Simulation summary

With r2SCAN+rVV10, we obtain for the reaction GeCl4 → GeCl3* + Cl* on dehydrated surface of amorphous SiO2 bearing strained, exposed Si centers and 1.4 free OH groups per square nanometer (1.45 nm² cell) (remark: one patch of a glass that a learned potential made; the slab has a lower form) a Bader atomic charge of the Si atom taking part in the reaction, at the transition state of 3.30 e, a Bader atomic charge of the O atom taking part in the reaction, at the transition state of -1.60 e, a Bader atomic charge of the Ge atom taking part in the reaction, at the transition state of 2.01 e and a Bader atomic charge of the Cl atom taking part in the reaction, at the transition state of -0.57 e. With r2SCAN+rVV10, we obtain for the reaction C2H2(g) → C2H2* (addition to dangling bonds; one C atom bonds to each site) at an atom of a step's edge and a top atom bonded to it (bare Si and bare C) on otherwise H-passivated 4H-SiC(000-1) surface with bilayer-high steps (2.62 nm² cell) a Bader atomic charge Q(Si) of the reacting atom in the transition-state structure of 2.82 e. With r2SCAN+rVV10, we obtain for the reaction N-[C2H6ClSi]* + Hf(NMe2)4 → N-Hf(NMe2)3* + [C2H6ClSi]NMe2 (Hf(NMe2)4 = tetrakis(dimethylamido)hafnium) at a full inhibitor layer of dichlorodimethylsilane (bound by SiMe2Cl2 + H* → SiC2H6Cl* + HCl; 2.6 per nm²), less one molecule per cell, on amorphous Si3N4 with surface densities of 4.3 NH2 and 4.3 NH per nm² (1.16 nm² cell) (remark: an unconfirmed saddle; one patch of a glass that a learned potential made; the slab has a lower form) a Bader atomic charge of the Si atom taking part in the reaction, at the transition state of 2.95 e and a Bader atomic charge of the Hf atom taking part in the reaction, at the transition state of 2.43 e. Calculations on the reaction APTES → Si(OEt)2(C3H8N)* + OEt* (APTES = (3-aminopropyl)triethoxysilane) on Ru(0001) (clean surface) (1.01 nm² cell) with r2SCAN+rVV10 (remark: crowded by its periodic images) yield a Bader atomic charge of the Si atom taking part in the reaction, at the transition state of 2.43 e and a Bader atomic charge of the O atom taking part in the reaction, at the transition state of -1.18 e. Calculations on the reaction SiMe3(NMe2) → SiMe3* + NMe2* (with further changes of bonds; SiMe3(NMe2) = (dimethylamino)trimethylsilane) on Co(0001), with a full layer of H in fcc hollows (0.84 nm² cell) with r2SCAN+rVV10 yield a Bader atomic charge of the Si atom taking part in the reaction, at the transition state of 2.79 e and a Bader atomic charge of the N atom taking part in the reaction, at the transition state of -1.04 e. Calculations on the reaction O-H* + SiH4 → O-SiH3* + H2 (first ligand exchange) on α-Al2O3(0001), hydroxylated, 15.3 bridging OH groups/nm² (1.37 nm² cell) with r2SCAN+rVV10 yield a Bader atomic charge Q(Si) of the reacting atom in the transition-state structure of 2.90 e. With r2SCAN+rVV10, we obtain for the reaction C3H9Si* + H2O → C3H10OSi + H* at a full inhibitor layer of (dimethylamino)trimethylsilane (bound by SiMe3(NMe2) + H* → SiC3H9* + C2H7N; 2.8 per nm²) on Cu2O(100) with 5.6 bridging OH per nm² (a model of copper's native oxide) (1.43 nm² cell) a Bader atomic charge of the Si atom taking part in the reaction, at the transition state of 3.03 e and a Bader atomic charge of the H atom taking part in the reaction, at the transition state of 0.62 e.